Simulation summary

crystal  space group  system  theory  remark  result
glassy HfOF$_{2}$  -  reaction Hf* + 4 F* + SiH4(g) → Hf vacancy + HfHF3(g) + SiH3F(g) at a top Hf atom (originally bonded to 6 F), 1.39 nm² slab cell  ωB97M-V//r2SCAN+rVV10  r2SCAN+rVV10 missed its lab check on which materials etch; one site of one small amorphous model  ΔE$_{rxn}$ per atom removed (overall reaction) 3.96 eV
α-cristobalite SiO2(101) with 4.9 single silanols per nm²  -  band of the O-H stretch of OH bonded to Si (one mode per cell) at the reacting site after the step Ta-O-H* + HfCl4 → Ta-O-HfCl3* + HCl (earlier: TaCl5 binds at O-H and loses Cl as HCl, then H2O replaces the grafted group's Cl with OH, releasing HCl (four times)), 1.6 nm² cell  DFT-PBEsol  the product may have lower forms  bond length averaged over the stretching bonds 0.976 Å
amorphous Al2O3 on amorphous In3GaZn2O8  -  Ga atom (bonded to 4 O at 1.89 to 2.01 Å and 1 F at 1.95 Å; bonded to the added F; 1.1 Å into the amorphous In3GaZn2O8 from the interface) at an O vacancy with added 2 F (charge 0; 0.7 Å into the amorphous In3GaZn2O8 from the interface) in a stack  HSE06 ΔSCF  atoms' shifts narrowly missed their lab check; one small model of the interface  ΔE$_{B}$(Ga 2p) relative to the same atom in the defect-free system 0.34 eV
monoclinic Ga$_{2}$O$_{3}$  -  defect pair of C substituting for O and Zr substituting for Ga, charge -1, on the Ga site with 6 O at 1.94 to 2.08 Å and the O site with 4 Ga at 1.87 to 2.08 Å, atom: Ga with 1 C at 1.93 Å and 5 O at 1.93 to 2.46 Å, 1.9 Å from the defect  r2SCAN ΔSCF  such values missed their lab check, which had only other elements  Ga 2p core-level shift relative to the same site in the perfect crystal -1.06 eV; Ga 2p binding energy minus its site-averaged value in the defect-free lattice -1.10 eV; initial-state Ga 2p binding-energy shift with respect to the corresponding site in the pristine crystal -0.71 eV; screening contribution to the Ga 2p binding-energy shift with respect to the corresponding site in the pristine crystal -0.35 eV
amorphous InZnO_x (In/Zn = 5/1)  -  In atom (bonded to 6 O; 3.87 Å from the defect) at interstitial H (charge -1; as H on metal; nearest metals Zn at 1.8 Å, In at 2.0 Å, In at 3.3 Å, In at 3.3 Å and In at 3.4 Å)  DFT-r2SCAN  not checked against measurements; a learned potential made the glass; usually not the lowest form at this charge; without the cell's charged background, about 0.2 eV higher per unit of positive charge; with the core hole its sign may differ  initial-state In 1s binding energy relative to the average for indium in the defect-free film 0.39 eV; initial-state chemical shift of the In 1s XPS binding energy from the same atom's defect-free value 0.01 eV
(110) face of bare copper  -  ordered monolayer of the thiol C10H5F17S (R-SH → RS* + ½ H2, R = 1H,1H,2H,2H-perfluorodecyl), 2.79 molecules/nm², 1 per cell  rev-vdW-DF2  this kind of calculation missed its lab check; without the metal adatoms that real thiolates bind; such changes were mostly too negative; a thicker slab binds a little more weakly  change in work function after coating (Δφ) 0.25 eV
Al,H-codoped t-ZrO$_{2}$ (P42/nmc) with 3.12% Al on the cation sublattice and 1.56% H on the anion sublattice  -  no applied stress, one SQS realization with cell contents Zr$_{31}$AlO$_{63}$H  DFT-HSE06  not checked against measurements  computed bandgap (counting any defect levels) 5.65 eV
diamond-cubic Ge  Fd$\bar{3}$m  defect pair of substitutional S and an O interstitial, lowest-energy structure taken separately for each charge  DFT-HSE06  -  (+1/0) charge transition level above the VBM at -1.5% hydrostatic volume change 0.426 eV; (+1/0) charge transition level above the VBM at +1.5% hydrostatic volume change 0.461 eV; charge transition level ε(+1/0) relative to the VBM at -2% biaxial strain in the (001) plane, most favorable defect orientation 0.298 eV; charge transition level ε(+1/0) relative to the VBM at +2% biaxial strain in the (001) plane, most favorable defect orientation 0.295 eV; (+1/0) charge transition level above the VBM at -1% strain under uniaxial stress along [110], most favorable defect orientation 0.357 eV; (+1/0) charge transition level above the VBM at +1% strain under uniaxial stress along [110], most favorable defect orientation 0.402 eV
gaseous Pt(PF3)3  -  name: tris(trifluorophosphine)platinum  G0W0@ωB97X-D3(BJ)//ωB97X-D3(BJ)  not checked against measurements  BE of occupied level 13 (levels counted from the highest, degeneracies grouped) 40.0 eV
amorphous In-Ga-Zn oxide (In:Ga:Zn = 2:1:3)  -  O atom (bonded to 2 In and 2 Zn; 3.30 Å from the defect) at an O vacancy holding one H (charge -1; as H on metal; the missing O was bonded to 1 In and 3 Zn; nearest metals In at 1.6 Å, Zn at 2.0 Å, Zn at 2.0 Å, Zn at 2.2 Å and Zn at 3.1 Å)  DFT-r2SCAN  such values missed their lab check; a learned potential made the glass; it may ionize in a larger cell; metals trap two of the electrons, and in HSE06 such forms are almost never as stable as charge +1; the sign means little, as η is near 1  ¹⁷O C_Q -2.40 MHz; asymmetry parameter η of the electric field gradient tensor 0.99
NF$_{3}$ on pristine hexagonal wurtzite ZnO(10$\bar{1}$0)  -  intact molecule, surface coverage 0.75 nm^-2  r2SCAN+rVV10  not checked against measurements; at best metastable, as a reacted form is lower in r2SCAN+rVV10  adsorption energy, defined as E(adsorbate/surface) − E(surface) − E(free adsorbate) -0.42 eV
rutile MgF$_{2}$  -  O substituting for F  r2SCAN with HSE06 band edges  a charge may not be stable; an unsure finite-size correction; the carriers may be the host's own; the host's gap may be too narrow; this method missed its lab check  E(+3/+1) - E$_{VBM}$ 0.03 eV; E$_{CBM}$ - E(+3/+1) 9.44 eV
gaseous GeH2(PH3)  -  name: dihydrido(phosphine)germanium  binary-encounter-Bethe (BEB) theory on G0W0 levels//ωB97X-D3(BJ)  not checked against measurements  total electron impact ionisation cross-section at 70 eV 10.3 Å²; total electron impact ionisation cross-section at 100 eV 9.33 Å²; total electron impact ionisation cross-section at 200 eV 6.71 Å²; total electron impact ionisation cross-section at 500 eV 3.65 Å²; total electron impact ionisation cross-section at 1000 eV 2.14 Å²
pristine ($\bar{1}$11) facet of m-HfO$_{2}$  -  surface Hf atom (bonded to 6 O, and to N of the adsorbate; 1.3 Å below the adsorbate-free surface's top heavy atom) beside intact adsorbed NMe3, surface concentration Γ = 0.76 nm⁻²  PBEsol ΔSCF on r2SCAN+rVV10 geometries  its lab check passed, but had no case like this; its calibration, in a metal, may not carry over; less sure for a transition metal in a compound  Hf 4f7/2 binding energy (referenced to the vacuum level of the adsorbate-free surface, calibrated to one measured line) 21.29 eV
zinc-blende InP  F-43m  Tc on In's site, net spin 1 μB at charge +1 and 0 μB at charge 0  DFT-HSE06  such energies were too low in their lab check  E$_{em}$^vert (e⁻ capture, initial q = +1) 0.85 eV; vertical optical ionization energy, electron to the conduction band, initial charge state 0 1.05 eV; vertical photoluminescence energy for hole capture at charge 0 0.30 eV; vertical photoionization energy for hole emission from charge state +1 0.50 eV
HfZrO4  Pc  Al on Hf's site next to W on Hf's site, polar orthorhombic phase, Hf and Zr in alternate (001) planes, charge -1, spin 1, about C1 symmetry, nucleus: W with 7 O at 1.98 to 2.31 Å, part of the defect and with the most spin  PBEsol on HSE06 geometries  transition-metal guests' couplings missed their lab check; the orbital term is left out, and may be large; the isotropic part lacks core polarization  b(¹⁸³W) (hyperfine tensor with A∥ = a + 2b) 9.58 MHz
diamond (C)  -  defect pair of substitutional Mg and substitutional N, charge 0, Cs but nearly C3v symmetry, atom: the defect's N, with 3 C and 1 Mg as neighbours  PBEsol at r2SCAN's lattice  -  Einstein frequency along the stiffest axis (all other atoms fixed) 939 cm⁻¹
reaction Co(Me-amd)2(g) + 2 SiH4(g) → CoSi2(s) + 2 CH3CHNCH3(g) + 2 HCN(g) + 5 H2(g)  -  Me-amd: N,N'-dimethylacetamidinate  ωB97M-V with measured sublimation enthalpies and rev-vdW-DF2's formation energy of the solid  this method missed its lab check  enthalpy of reaction at 298 K 0.33 eV
amorphous In-Zn oxide (In:Zn = 1:3)  -  Zn atom (bonded to 3 O; 3.48 Å from the defect) at an O vacancy holding one H (charge +1; as H on metal; the missing O was bonded to 1 In and 3 Zn; nearest metals Zn at 2.0 Å, Zn at 2.1 Å, In at 2.4 Å, Zn at 2.8 Å and Zn at 3.4 Å)  LAK on r2SCAN geometries  such values missed their lab check; a learned potential made the glass  electric quadrupole interaction constant C_Q(⁶⁷Zn) 55.0 MHz
sapphire (Al$_{2}$O$_{3}$)  -  defect pair of Ca substituting for Al and F substituting for O, charge +1, spin 1/2, about C1 symmetry, nucleus: Al with 6 O at 1.83 to 1.98 Å, 3.28 Å from the atom with the most spin  DFT-HSE06  -  ²⁷Al nuclear quadrupole coupling constant (NQCC) 3.42 MHz; η$_{Q}$ 0.52; spin-up minus spin-down electron count in the atom's Voronoi cell -0.002 electrons; net s-electron spin within the atom's projector augmented-wave sphere -0.001 electrons; atomic p spin population ρ$_{p}$ (PAW sphere) -0.002 electrons
CH2CH2I adsorbed on Ru(0001) precovered with 1.9 (MeCp) per nm²  -  1.59 nm² cell  rev-vdW-DF2  an adsorbed state may be short-lived  net Bader charge of the adsorbate -0.24 e; ΔΦ$_{ads}$ -0.17 eV; ω$_{max}$ of the adsorbate (harmonic) 3001 cm⁻¹
AlAs  F$\bar{4}$3m  under [110] uniaxial compressive stress  DFT-r2SCAN  past the first instability in r2SCAN  σ$_{true}$ (compression positive) at compressive strain ε = 14% 23.0 GPa; σ$_{true}$ (compression positive) at compressive strain ε = 16% 27.0 GPa; σ$_{true}$ (compression positive) at compressive strain ε = 18% 28.9 GPa; σ$_{true}$ (compression positive) at compressive strain ε = 19% 28.4 GPa; σ$_{true}$ (compression positive) at compressive strain ε = 20% 27.3 GPa
S vacancy decorated with 2 F atoms in the interfacial region of amorphous HfO$_{2}$ on monolayer MoS$_{2}$  -  distance to interface 1 = 1.5 Å, in 1L-MoS$_{2}$  TASK  one site in one model; one charge is only metastable; the same calculation in HSE06 missed its lab check  ε(-1/-2) − E$_{VBM}$ (monolayer MoS$_{2}$) 2.12 eV; ε(-2/-3) − E$_{VBM}$ (monolayer MoS$_{2}$) 2.50 eV
amorphous InGaZnO$_{4}$ quenched at 270 K/ps  -  O atom (bonded to 2 Ga; 3.70 Å from the defect) at an O vacancy with one H 2.7 Å away (charge -1; as H on metal; the missing O was bonded to 1 In, 1 Ga and 1 Zn; the metals nearest to the vacant site are In at 1.3 Å, Ga at 1.6 Å, Zn at 2.7 Å, In at 3.1 Å and Ga at 3.4 Å)  DFT-r2SCAN  not checked against measurements; a learned potential made the glass; metals trap two of the electrons, and in HSE06 such forms are almost never as stable as charge +1; without the cell's charged background, about 0.2 eV higher per unit of positive charge; with the core hole its sign may differ  initial-state O 1s binding energy relative to the average for oxygen in the defect-free film -0.25 eV; initial-state chemical shift of the O 1s XPS binding energy from the same atom's defect-free value 0.05 eV